First-principles data

harmonic transition-state theory on optB88-vdW//rev-vdW-DF2 gives the transfer of one hydrogen atom from BH$_{3}$* to the surface, leaving BH$_{2}$*, on Mo(110) initially covered with 2.3 Cp rings/nm² (1.75 nm² of surface per periodic cell) (remark: the same calculation in rev-vdW-DF2 missed its lab check on clean surfaces' barriers; the barrier may be too high, as the path starts above the reactants' lowest state; any barrier to entering the layer is left out) a log10 of the reaction probability per collision from the gas (300 °C, if the layer doesn't block it) of 0.0.